Simulation summary

Task: estimate the DFT-r2SCAN result for an In atom (bonded to 6 O; 3.91 Å from the defect) at interstitial H (charge +1; as a hydroxyl; nearest metals Zn at 2.4 Å, In at 2.7 Å, Zn at 2.9 Å, Ga at 3.0 Å and Zn at 3.0 Å) in non-crystalline InGaZnO4 formed by cooling at 3 kelvin per picosecond (remark: such values missed their lab check, which had only other elements; a learned potential made the glass; includes a lasting rearrangement of the glass).
Answer: ¹¹⁵In quadrupolar coupling constant C_Q -114 MHz and η (EFG) 0.38

Task: estimate the HSE06 on r²SCAN geometries result for an In atom (bonded to 5 O; 2.59 Å from the defect) at interstitial H (charge -1; as a hydroxyl; nearest metals Ga at 2.4 Å, Zn at 2.5 Å, In at 2.6 Å, Zn at 2.7 Å and Ga at 3.1 Å) in amorphous oxide with a metal composition of In:Ga:Zn = 2:1:1 (remark: such values missed their lab check, which had only other elements; a learned potential made the glass; metals trap two of the electrons, and in HSE06 such forms are almost never as stable as charge +1; includes a lasting rearrangement of the glass).
Answer: ¹¹⁵In quadrupolar coupling constant C_Q -227 MHz

Q: What does DFT-r2SCAN give for an In atom (bonded to 5 O; 3.33 Å from the defect) at interstitial H (charge -1; as H on metal; nearest metals In at 1.8 Å, Zn at 1.9 Å, Ga at 2.7 Å, In at 2.9 Å and In at 3.3 Å) in amorphous oxide with a metal composition of In:Ga:Zn = 3:1:1 (remark: such values missed their lab check, which had only other elements; a learned potential made the glass; usually not the lowest form at this charge)?
A: The ¹¹⁵In quadrupolar coupling constant C_Q is -106 MHz and the η (EFG) is 0.34.

Q: What does DFT-r2SCAN give for an In atom (bonded to 5 O; 3.75 Å from the defect) at an O vacancy (charge 0; the missing O was bonded to 2 In and 2 Ga; nearest metals Ga at 1.5 Å, Ga at 1.9 Å, In at 2.4 Å, In at 2.5 Å and Zn at 3.5 Å) in amorphous oxide with a metal composition of In:Ga:Zn = 4:2:3 (remark: such values missed their lab check, which had only other elements; a learned potential made the glass; it may ionize in a larger cell)?
A: The ¹¹⁵In quadrupolar coupling constant C_Q is -163 MHz and the η (EFG) is 0.59.

Task: estimate the r²SCAN with semicore states result for an In atom (bonded to 5 O at 2.04 to 2.27 Å) in amorphous oxide with a metal composition of In:Ga:Zn = 3:1:2 (melt-quench model no. 2, without defects) (remark: such values missed their lab check, which had only other elements; a learned potential made the glass; the sign means little, as η is near 1).
Answer: ¹¹⁵In quadrupolar coupling constant C_Q -175 MHz

Q: What does DFT-r2SCAN give for an In atom (bonded to 5 O; to 6 O without the defect; 2.85 Å from the defect) at an O vacancy holding two H (charge +2; as one H on metal and a hydroxyl; the missing O was bonded to 4 In; nearest metals In at 2.1 Å, In at 2.5 Å, In at 2.8 Å, In at 2.9 Å and In at 3.5 Å) in amorphous In2O3 (remark: such values missed their lab check, which had only other elements; a learned potential made the glass)?
A: The ¹¹⁵In quadrupolar coupling constant C_Q is 183 MHz and the η (EFG) is 0.53.

Task: estimate the LAK on r²SCAN geometries result for an In atom (bonded to 6 O at 2.09 to 2.39 Å) (the higher in coupling of 2 such) in amorphous In-Ga oxide (In:Ga = 3:1) (defect-free, quenched sample 2) (remark: such values missed their lab check, which had only other elements; a learned potential made the glass).
Answer: ¹¹⁵In quadrupolar coupling constant C_Q 163 MHz

Q: What does r²SCAN with semicore states give for an In atom (bonded to 5 O at 2.06 to 2.30 Å) in amorphous In-Ga-Zn oxide (In:Ga:Zn = 1:1:2) (defect-free, quenched sample 6) (remark: such values missed their lab check, which had only other elements; a learned potential made the glass)?
A: The ¹¹⁵In quadrupolar coupling constant C_Q is -150 MHz.